Computed values

Crystal; Symmetry; System; Functional; Remark; Result
fluorosilicate glass (SiOF) with 7% F (modelled as Si36F8O68); -; reaction Si-F + H2S → Si-SH + HF of one molecule with one Si-F bond, at one 1.58 Å bond picked for a low transition state, with the attacked Si bonded to 1 F and 3 O, and the leaving F to 1 Si, at the transition state; r2SCAN+rVV10; the glass is a bond-switching model; "imaginary frequency (rest of the glass fixed) 635 cm^-1; Si–F distance for the scissile bond (attacked to departing atom) 1.95 Å; distance between the attacked Si and the S of the molecule 2.31 Å; d(S_molecule–H_transferred) 1.52 Å; internuclear distance r from the migrating H to the leaving-group F 1.28 Å"
Ga2O3 with an amorphous structure; -; "Ga atom (with a share of the trapped electrons; neighbours O at 1.91, 2.01, 2.01, 2.09 and 2.13 Å; nearest metal Ga at 2.73 Å; 1.72 Å from the defect) at an O vacancy (charge 0; the missing O was bonded to 4 Ga; nearest metals Ga at 1.2 Å, Ga at 1.7 Å, Ga at 2.2 Å, Ga at 2.5 Å and Ga at 3.5 Å)"; HSE06 on r2SCAN geometries; "such values missed their lab check; a learned potential made the glass"; "gallium-71 quadrupolar coupling C_Q -5.7 MHz; EFG asymmetry parameter η 0.41"
LaCl3(10-10); -; reaction La(NH2)* + Cl* + NH3(g) → La(NH2)2* + HCl(g) at a top La atom (originally bonded to 8 Cl), 1.96 nm² cell; ωB97M-V//r2SCAN+rVV10; not checked against measurements; ΔE of ligand uptake 1.33 eV
MgO; -; Ga atom occupying a Mg lattice site neighboring a F atom occupying an O lattice site, charge +1, spin 1/2, about C4v symmetry, nucleus: O with 6 Mg at 2.07 to 2.11 Å, 4.66 Å from the atom with the most spin, mean of 4 alike; DD-PBE0 on HSE06 geometries; this charge is never the stable one; "¹⁷O isotropic hyperfine coupling constant -3.47 MHz; axial component of the ¹⁷O hyperfine tensor, (A∥ − A_iso)/2 -0.34 MHz; ¹⁷O NQCC 0.13 MHz; Voronoi atomic spin population ρ 0.002 electrons"
intermediate in the gas-phase ligand-exchange reaction RhCl3 + GeH4 → RhHCl2 + GeH3Cl; -; singlet, containing the reactant's Rh–Cl bond and the product's Rh–H bond but no other reacting bond; ωB97X-D3(BJ); -; "Ge–Cl distance (bond formed in the reaction) 2.77 Å; MBO(Ge–Cl) for the bond formed during the reaction 0.19"
amorphous In-Ga-Zn oxide (In:Ga:Zn = 3:1:1); -; "In atom (with a share of the trapped electrons; neighbours O at 2.07, 2.27, 2.30 and 2.46 Å; nearest metal Zn at 2.55 Å; 1.92 Å from the defect) at an O vacancy holding one H (charge -1; as H on metal; the missing O was bonded to 2 In and 2 Zn; nearest metals Zn at 1.7 Å, In at 1.9 Å, Zn at 2.2 Å, In at 2.4 Å and Zn at 3.3 Å)"; HSE06 ΔSCF on r2SCAN geometries; "not checked against measurements; a learned potential made the glass; it may ionize in a larger cell; metals trap two of the electrons, and in HSE06 such forms are almost never as stable as charge +1; without the cell's charged background, about 0.2 eV higher per unit of positive charge"; XPS chemical shift ΔE_b of the In 3d level relative to its mean in the defect-free film -0.72 eV
wurtzite AlN; P63mc; interstitial Al, net spin 0 μB at charge +3 and 1 μB at charge +2, in a metastable form at charge +2; HISS; "one charge is never the lowest (negative U); one vibration describes it poorly; such barriers missed their lab check, and real ones can be far lower"; "electron capture barrier from Marcus theory (initial charge state +3) 0.04 eV; non-radiative hole-capture barrier by Marcus theory, starting from charge state +2 0.98 eV"
Si-terminated C49-TiSi2(021) with one Ti atom 4.5 Å below the surface replaced by Nb; -; b the longest axis and a the shortest; RPBE on rescaled rev-vdW-DF2 geometries; "the same calculation in rev-vdW-DF2 missed its lab check on pure metals; the real surface would probably be partly covered by its own adatoms"; E_f(Nb_Ti) with respect to solid Nb and Ti 0.23 eV
amorphous Ga-Zn oxide (Ga:Zn = 5:1); -; "Ga atom (bonded to 4 O; 3.80 Å from the defect) at an O vacancy holding one H (charge +1; as H on metal; the missing O was bonded to 3 Ga and 1 Zn; nearest metals Ga at 1.7 Å, Ga at 2.1 Å, Ga at 2.3 Å, Zn at 2.8 Å and Ga at 3.5 Å)"; LAK on r2SCAN geometries; "such values missed their lab check; a learned potential made the glass"; gallium-71 quadrupolar coupling C_Q -18.6 MHz
monoclinic ZrO2; P21/c; Ti atom occupying a Zr lattice site neighboring a La atom occupying a Zr lattice site, charge 0, spin 1/2, about C1 symmetry, nucleus: Zr with 7 O at 2.02 to 2.36 Å, 2.18 Å from the atom with the most spin; r2SCAN on HSE06 geometries; a lower, rearranged state exists; "C_Q(⁹¹Zr) -40.8 MHz; Voronoi atomic spin population ρ -0.015 electrons"
bare Pnma-NiSi(010) (shortest cell edge along b); -; "surface Si atom (bonded to 4 Ni and Si, and to Zr of the adsorbate; 0.2 Å above the adsorbate-free surface's top heavy atom) beside intact adsorbed ZrCp(NMe2)3, surface coverage 0.44 nm⁻²"; RPBE ΔSCF on r2SCAN+rVV10 geometries; "its lab check passed, but had no case like this; the thin slab distorts; the surface is metastable, as it has a lower form; partly dissociated, with a bond stretched by over 18%"; "binding energy of the Si 2p3/2 photoemission line (zero at the Fermi level, calibrated using one measured line) 98.92 eV; Si 2p3/2 CLS relative to the substrate component -0.76 eV"
gas-phase ligand exchange between WH(O)2Cl and SiH4 to form WH2(O)2 and SiH3Cl; -; -; r2SCAN-D4//ωB97X-D3(BJ); not checked against measurements; activation enthalpy ΔH‡ at 298 K for the singlet pathway from isolated reactants 96.4 kJ mol⁻¹
bixbyite In2O3; Ia-3; Cd on In's site, C2-symmetric In site, charge -1; PBEsol; -; "smallest eigenvalue of the on-site force-constant matrix of Cd 7.0 eV/Å²; Cd self-force constant in the principal direction of intermediate stiffness 10.4 eV/Å²; on-site IFC of Cd (stiffest axis) 12.8 eV/Å²"
HfF4(100); -; ligand transfer F* + Sn(CH3)4 → CH3* + SnF(CH3)3, which hands CH3 to a top Hf atom (originally bonded to 6 F), 1.52 nm² cell; transition-state theory on r2SCAN+rVV10; "this method missed its lab check on barriers; the products lie above the transition state"; "lg(k/s⁻¹) at 150 °C, reactant already adsorbed 5.7; lg(k/s⁻¹) at 250 °C, reactant already adsorbed 6.8; lg(k/s⁻¹) at 350 °C, reactant already adsorbed 7.5"
baddeleyite-type HfO2; -; W atom occupying a Hf lattice site neighboring a Sc atom occupying a Hf lattice site, charge 0, spin 1/2, about C1 symmetry, nucleus: Sc with 7 O at 2.05 to 2.31 Å, part of the defect, 3.26 Å from the atom with the most spin; PBEsol on HSE06 geometries; transition-metal guests' couplings missed their lab check; "scandium-45 isotropic hyperfine constant 10.4 MHz; anisotropic hyperfine constant b of ⁴⁵Sc (A∥ = a + 2b) 1.08 MHz"
Cu(P(CH3)3)Cp adsorbed on Al-terminated θ-CuAl2(001) precovered with 21.9 Cu per nm²; -; 1.83 nm² of surface per periodic cell; r2SCAN+rVV10//rev-vdW-DF2; "the same calculation in rev-vdW-DF2 missed its lab check on clean surfaces; the layer has a lower arrangement that the search missed; the layer is metastable"; "formation energy (against Cu(P(CH3)3)Cp(g)) -3.12 eV; ΔE_ads relative to the clean surface (positive = weaker adsorption) -1.34 eV"
aqueous-phase [CuI2(H2O)3]; -; square-pyramidal, 2S+1 = 2; ωB97M-V/SMD//B3LYP-D4 with no outer waters; -; "Cu IAO atomic charge 1.10 e; mean q_IAO per I ligand -0.64 e; average net charge per water ligand from IAO population analysis 0.06 e; net atomic charge of the most positive H from IAO population analysis 0.434 e; spin population on Cu 0.54"
amorphous InGaZnO4 of low density (4.75 g/cm³); -; "O atom (bonded to 1 In, 1 Ga and 2 Zn; 3.11 Å from the defect) at two interstitial H from a split H2 (charge 0; as one H on metal and a hydroxyl; the metals nearest to either H are In at 1.7 Å, Zn at 2.4 Å, Zn at 2.4 Å, In at 2.8 Å and Zn at 3.4 Å)"; HSE06 on r2SCAN geometries; "such values missed their lab check; a learned potential made the glass; the structure isn't a minimum in HSE06"; ¹⁷O C_Q -2.82 MHz
pristine (110) face of RuAl; -; ordered monolayer of the alkyne C10H18 (R-C≡CH → RCC* + ½ H2, R = octyl), packing density 3.19 molecules/nm², 2 per supercell; optB88-vdW on rev-vdW-DF2 geometries; "this kind of calculation missed its lab check; r2SCAN+rVV10's magnetism here may be an artefact; such changes were mostly too negative; noisy by about 0.05 eV"; ΔΦ -1.02 eV
(0001)-oriented β-Si3N4 with 6.0 NH2 and 6.0 NH surface species per nm²; -; band of the scissor of NH2 bonded to Hf and Si (3 modes per cell) at the reacting site after the step N-H* + HfBr4 → N-HfBr3* + HBr, cell covering 1.5 square nanometres; PBEsol; "such values missed their lab check in r2SCAN+rVV10; the product may have lower forms"; intensity-weighted ⟨ν̃_harm⟩ 1476 cm^-1
In-Ga-O in the amorphous phase (In:Ga at. ratio 2:1); -; "O atom (bonded to 2 In and 1 Ga; 3.24 Å from the defect) at an O vacancy (charge +2; the missing O was bonded to 1 In and 2 Ga; nearest metals Ga at 2.1 Å, Ga at 2.2 Å, In at 2.3 Å, Ga at 3.2 Å and In at 3.5 Å)"; r2SCAN; "not checked against measurements; a learned potential made the glass; without the cell's charged background, about 0.2 eV higher per unit of positive charge; with the core hole its sign may differ"; "initial-state oxygen 1s core-electron binding energy minus its mean value in the film without defects 0.09 eV; initial-state O 1s core-level shift (CLS) from the same atom's binding energy in the pristine structure -0.09 eV"
an extra Ag atom in hydrogenated amorphous silicon carbonitride (SiCN:H) with 39% H; -; charge +1, mean over cells; RPA on r2SCAN's orbitals; "not checked against measurements; the glass is a bond-switching model; from 1 of 4 cells"; correction to the r2SCAN migration barrier, 10 Å from the minimum-energy site 0.16 eV
clean rutile GeO2(110); -; ordered monolayer of the sulfonic acid C8H18O3S (R-SO3H → RSO3* + H*, R = octyl, H* on a surface anion), packing density 4.2 molecules/nm², 3 per supercell; rev-vdW-DF2; "this kind of calculation missed its lab check; sensitive to the slab's thickness; not every molecule is bonded to the surface"; monolayer height, measured from the uncoated surface's highest atom to the molecules' highest atom with H omitted 9.9 Å
a-HfO2 on monolayer WS2; -; "O dangling bond (backed by three Hf) (charge -1; 1.6 Å into the amorphous HfO2 from the interface; nearest its centre are O at 0.0 Å, Hf at 2.1 Å and Hf at 2.2 Å) in a stack"; PBEsol on HSE06+D3(BJ) geometries; "atoms' shifts narrowly missed their lab check; one small model of the interface"; "defect-induced initial-state S 2p core-level shift for one atom 3.8 Å from the defect center -0.16 eV; defect-induced initial-state O 1s core-level shift for one atom 3.9 Å from the defect center -0.22 eV"